{"formula": "α-cristobalite SiO2(101) with OSiMe3 and OH coverages of 2.4 and 2.4 nm⁻²", "case": "C atom (in a molecule with no bond to the surface; bonded to 2 H, O and C) of intact adsorbed EtOH, at a coverage of 0.61/nm²", "xc": "PBEsol ΔSCF on r2SCAN+rVV10 geometries", "remark": "not checked against measurements; one of several forms of this termination", "core-level C 1s binding-energy shift (relative to C bonded to 2 H, O and C in gaseous EtOH) [eV]": -1.17}
{"formula": "TiN", "sg": "Fm-3m, #225", "case": "He trapped at a vacancy of N, He coordination: 3 Ti + 3 N", "xc": "r²SCAN", "shortest He-Ti interatomic distance [Å]": 1.93, "shortest He-N interatomic distance [Å]": 2.30, "off-centre distance of helium from the closest ideal nitrogen site (vacated) [Å]": 0.92}
{"formula": "the reaction 2 Zn(C2H5)2(g) + MoO2I2(g) → Mo(s) + 2 Zn(C2H5)I(g) + C2H4(g) + 2 CO(g) + 3 H2(g)", "xc": "ωB97M(2) with measured sublimation enthalpies", "remark": "the same calculation in ωB97M-V missed its lab check", "ΔHr at 298 K [eV]": 1.28}
{"formula": "amorphous In-Ga mixed oxide with a molar In-to-Ga ratio of 2:1", "case": "In atom (neighbours O at 2.16, 2.20, 2.24, 2.24 and 2.27 Å; H at 1.90 Å; nearest metal In at 3.27 Å; 1.9 Å from the defect) at an O vacancy holding two H (charge +2; as one H on metal and a hydroxyl; the missing O was bonded to 4 In; nearest metals In at 2.1 Å, In at 2.2 Å, In at 2.3 Å, In at 2.6 Å and In at 3.6 Å)", "xc": "LAK on r2SCAN geometries", "remark": "such values missed their lab check, which had only other elements; a learned potential made the glass", "C_Q(¹¹⁵In) [MHz]": 77, "asymmetry parameter η of the electric field gradient tensor": 0.43}
{"formula": "gas-phase dissociative electron attachment e⁻ + InMeF2 → InF2⁻ + CH3", "xc": "B2GP-PLYP-D3(BJ)//ωB97X-D3(BJ)", "remark": "not checked against measurements", "0 K thermochemical threshold energy [eV]": -0.54}
{"formula": "a-Na2Si2O5", "case": "reaction Na-O + H2O → Na-OH + H-O of one molecule with one Na-O bond, averaged over 3 representative bonds", "xc": "rev-vdW-DF2 on r2SCAN+rVV10 geometries", "remark": "the same calculation in r2SCAN+rVV10 missed its lab check on reaction energies; a learned potential made the glass; the search is unsure in glasses with a metal; many such bonds gave no path; at some sites the attacked bond doesn't fully break", "reaction energy relative to the gas-phase molecule and the pristine glass (negative = exothermic) [eV]": 0.50}
{"formula": "Ga on As's site near the interface of pseudomorphic Al0.25Ga0.75As on GaAs(001)", "case": "4.9 Å into Al0.25Ga0.75As from interface 1, local environment 1 Al + 3 Ga", "xc": "HSE", "remark": "one site in one model; one charge is only metastable; not converged with the cell's size; this method missed its lab check; includes rebonding", "defect transition level above the valence band of GaAs for charge +2 → +1, without lattice relaxation after the transition [eV]": 0.02, "reorganisation energy released in charge state +1 after vertical charge transition from +2 [eV]": 0.23, "ΔQ (+2/+1) [amu^½ Å]": 4.2}
{"formula": "polar Pca2₁ ZrO2 with cation-site fractions of 6.25% La and 6.25% Ta", "case": "(001) thin film under 0% biaxial strain, one quasirandom Zr28La2Ta2O64 supercell", "xc": "r2SCAN+rVV10", "⟨Z*⟩ of La [e]": 4.36, "⟨Z*⟩ of Zr [e]": 5.39, "⟨Z*⟩ of Ta [e]": 6.29, "⟨Z*⟩ of O [e]": -2.69}
{"formula": "amorphous In-Ga-Zn oxide (In:Ga:Zn = 3:1:2)", "case": "O atom (neighbours Zn at 1.93 Å (which has 5 O), In at 2.10 Å (6 O), In at 2.16 Å (5 O), In at 2.21 Å (5 O)), defect-free, quenched sample 3", "xc": "r2SCAN ΔSCF", "remark": "not checked against measurements; a learned potential made the glass", "O 1s core-level binding energy shift relative to the O average in the defect-free film [eV]": -0.31}
{"formula": "bare GaN(10-10)", "case": "etch step *NH2 + *NH → *N + NH3(g) (NH3 forming from NH2 and a neighbouring NH; once the site has reacted with 3 HF), 0.99 nm² cell", "xc": "HSE06-D3(BJ)//r2SCAN+rVV10", "remark": "not checked against measurements; the initial surface may have a lower form", "activation energy [eV]": 3.28, "ΔE‡_rev (adsorbed products → TS) [eV]": 0.70}
{"formula": "gaseous Si(CH2)(CH3)2(OCH3)", "xc": "ωB97X-D3(BJ)", "dipole moment μ [D]": 1.16}
{"formula": "Ruddlesden–Popper (RP) compound Sr3Ti2O7", "case": "stress-free, space group I4/mmm, the ideal Ruddlesden-Popper cell's axes a ≤ b, single domain at 0 K and fixed strain", "xc": "r2SCAN+rVV10 with its own Born charges and ε∞", "remark": "this method missed its lab check", "static εr (E ∥ a)": 131, "static dielectric constant along b": 131, "static εr along c": 26.9}
{"formula": "Pt(CH3C(O)CHC(CH2)O)(acac) adsorbed on Si-terminated PtSi(011) (axes b < a < c)", "case": "acac: acetylacetonate", "xc": "rev-vdW-DF2", "net charge of the adsorbed species by Bader analysis [e]": -2.47, "ΔWF on adsorption, 1.58 nm² per adsorbate [eV]": -1.04, "highest harmonic wavenumber of the adsorbate [cm-1]": 3091}
{"formula": "monoclinic HfO2", "sg": "P21/c, #14", "case": "As replacing Hf (As_{Hf}), net spin moment: 1 μB for charge -4, 0 μB for charge -5", "xc": "DD-r2SCAN", "remark": "it has rearranged away from the named sites; one charge is never the lowest (negative U); such values missed their lab check", "E_rel (q = -4, from the q = -5 geometry) [eV]": 0.89, "Huang–Rhys factor in charge state -4, starting from the geometry of charge state -5": 33, "effective vibrational quantum ħΩ at charge -4 along the generalized coordinate Q between charge states -4 and -5 [meV]": 21, "E_rel (q = -5, from the q = -4 geometry) [eV]": 0.89, "Huang–Rhys factor in charge state -5, starting from the geometry of charge state -4": 32, "effective vibrational quantum ħΩ at charge -5 along the generalized coordinate Q between charge states -4 and -5 [meV]": 21}
{"formula": "4H-SiC", "case": "H–As defect pair (H_{i}–As_{Si}), 4H polytype, charge 0, Cs symmetry, local vibrational mode: the 3rd highest of 3", "xc": "r²SCAN", "kinetic energy distribution (KED) fraction for the H atom in the defect": 0.93, "tilt of the defect H atom's oscillation direction away from the c-axis [°]": 89}
{"formula": "dissociation of gaseous Ba(OH)2 into Ba(OH) and OH", "xc": "B2GP-PLYP-D3(BJ)//ωB97X-D3(BJ)", "remark": "not checked against measurements", "BDE(0 K) [eV]": 4.44}
{"formula": "amorphous In-Ga-Zn oxide (In:Ga:Zn = 2:3:1)", "case": "O atom (bonded to 3 Ga; 2.77 Å from the defect) at an O vacancy holding one H (charge +1; as H on metal; the missing O was bonded to 1 In and 2 Ga; nearest metals Ga at 1.7 Å, In at 2.0 Å, Ga at 2.8 Å, Ga at 2.9 Å and Ga at 3.3 Å)", "xc": "r²SCAN", "remark": "such values missed their lab check; a learned potential made the glass", "¹⁷O NMR quadrupolar coupling parameter C_Q [MHz]": 5.20, "asymmetry parameter η of the electric field gradient tensor": 0.65}
{"formula": "AlN", "sg": "F-43m, #216", "case": "antiphase boundary on (112), laterally translated relative to the ideal structure, mean value for the two inequivalent boundaries", "xc": "r²SCAN", "excess volume per unit fault area, ΔV/A [Å]": 0.212}
{"formula": "amorphous In-Ga-Zn oxide (In:Ga:Zn = 4:2:3)", "case": "O atom (bonded to 3 In; 2.57 Å from the defect) at interstitial H (charge -1; as a hydroxyl; nearest metals In at 2.3 Å, In at 2.5 Å, Zn at 2.5 Å, In at 2.6 Å and In at 2.8 Å)", "xc": "HSE06 on r2SCAN geometries", "remark": "such values missed their lab check; a learned potential made the glass; metals trap two of the electrons, and in HSE06 such forms are almost never as stable as charge +1", "¹⁷O NMR quadrupolar coupling parameter C_Q [MHz]": 4.13}
{"formula": "Heusler MgNi2In", "case": "cell and coordinates from the r²SCAN meta-GGA", "xc": "r2SCAN+SOC", "Fermi velocity averaged over the Fermi surface [×10⁵ m/s]": 6.62}
{"formula": "amorphous In2O3", "case": "O atom (bonded to 4 In; 3.23 Å from the defect) at an O vacancy (charge +2; the missing O was bonded to 3 In; nearest metals In at 2.5 Å, In at 2.9 Å, In at 3.2 Å, In at 3.6 Å and In at 3.8 Å)", "xc": "LAK on r2SCAN geometries", "remark": "such values missed their lab check; a learned potential made the glass; includes a lasting rearrangement of the glass", "¹⁷O NMR quadrupolar coupling parameter C_Q [MHz]": -2.93}
{"formula": "Al(C2H5)Cl* → Al(C2H5)* + Cl* on the Al-terminated Al3Ta(110) surface", "xc": "optB88-vdW//rev-vdW-DF2", "remark": "this method puts whole depositions too far uphill", "reaction energy relative to isolated adsorbed species, without coadsorbate interactions [eV]": 0.47}
{"formula": "vacant O site near the boundary between non-crystalline ZrO2 and non-crystalline SiO2", "case": "1.2 Å into the amorphous ZrO2 from interface 1, total charge 0, reaction: the O vacancy + H2 → 2 H on its cations", "xc": "HSE", "remark": "one path at one site in one model; the bonds that change differ from those named; the H2 is bound to the site; may include a change elsewhere in the stack; not checked against measurements", "initial-state energy relative to the isolated neutral site and gas-phase H2 [eV]": 0.45, "ETS relative to neutral site + H2(g) [eV]": 0.57, "relative energy of the final state (zero: separated neutral site and H2 gas molecule) [eV]": -1.05}
{"formula": "splitting of chemisorbed SiHBr3 into adsorbed SiBr3 and a hydrogen adatom on Si-terminated WSi2(112) with the tetragonal structure", "xc": "harmonic transition-state theory on RPBE//rev-vdW-DF2", "remark": "the reactant is unbound in this method, so this means little", "200 °C forward rate constant, log10(k/s⁻¹)": 7.4, "300 °C forward rate constant, log10(k/s⁻¹)": 8.3, "400 °C forward rate constant, log10(k/s⁻¹)": 8.9}
{"formula": "SnF4(001)", "case": "ligand transfer F* + BCl3 → Cl* + BFCl2, which hands Cl to a top Sn atom (originally bonded to 6 F), 1.65 nm² cell", "xc": "RPBE//r2SCAN+rVV10", "remark": "not checked against measurements", "adsorption energy before reaction (negative if bound) [eV]": 0.31, "ΔE (separated reactants → separated products) [eV]": -0.75, "reaction energy to the adsorbed products, referenced to the separated reactants, excluding desorption [eV]": -0.49, "desorption energy of the product molecule [eV]": -0.26}
{"formula": "anatase TiO2:Al (2 Al replacing Ti, 1 O vacancy, 8-formula-unit cell)", "case": "most energetically favorable configuration examined, (101) film with -2% biaxial misfit strain, symmetry P1", "xc": "LDA", "remark": "not checked against measurements; the anatase cell is partly reconstructed; functionals give different space groups; for one orientation of the dopants", "deformation energy vs. the unstressed lattice [meV per formula unit]": 11.2, "½(σ11 + σ22) in the film plane (positive when tensile) [GPa]": 1.5}
{"formula": "dissociative attachment process e + TeH(SiH3) → H⁻ + Te(SiH3) in the gas phase", "xc": "r2SCAN-D4//ωB97X-D3(BJ)", "remark": "not checked against measurements", "0 K thermochemical threshold energy [eV]": 1.99}
{"formula": "N-substituted SrHfO3 perovskite (2 N replacing O, 1 O vacancy, 8-f.u. cell)", "case": "stress-free P1 cell, most stable ordering found, pseudocubic frame with a ≤ b ≤ c, single-domain state at 0 K, strain held fixed", "xc": "LDA", "remark": "the same calculation in r2SCAN+rVV10 missed its lab check", "⟨εs⟩": 28.2, "static εr (E ∥ a)": 28.3, "static dielectric constant along b": 28.7, "static εr along c": 27.6}
{"formula": "aqueous-phase Si–C scission by HF2⁻ in the Si(OH)3-C(SiH3)3 cluster model of SiC or SiCO", "case": "3 additional explicit water molecules, 1 M etchant, associative mechanism", "xc": "ωB97M-V/SMD//B3LYP-D4", "remark": "this method missed its lab check", "ΔE_elec of the product complex vs. separated reactants [kJ/mol]": -138.8}
{"formula": "the reaction CHNH2* → CNH2* + H* on Si-terminated tetragonal MoSi2(112)", "xc": "harmonic transition-state theory on r2SCAN+rVV10//rev-vdW-DF2", "remark": "the same calculation in rev-vdW-DF2 missed its lab check on barriers", "log10 kb (s⁻¹ per site, unit coverages) at 300 °C": 2.4}
{"formula": "gaseous AlHBr⁺", "case": "singlet, cation of: bromohydridoaluminium", "xc": "ωB97X-D3(BJ)", "zero-point vibrational energy [eV]": 0.213}
{"formula": "hydrogenated a-SiCN containing 39 atom % H (Si36N22C28H54 supercell)", "case": "one CH4 molecule, one cell's permeation bottleneck, inside a 13 Si/10 C/3 N ring, center 1.67 Å from the nearest original glass atom position, tightest contact 1.75 Å from H to H", "xc": "r2SCAN on r2SCAN+rVV10 geometries", "remark": "not checked against measurements; the glass is a bond-switching model", "overall permeation barrier along the optimal minimum-energy path (MEP) through the glass, referenced to the isolated gas species [eV]": 1.03, "diffusion activation energy ED (maximum along the most favourable pathway through the glass, measured from the most stable site) [eV]": 1.08}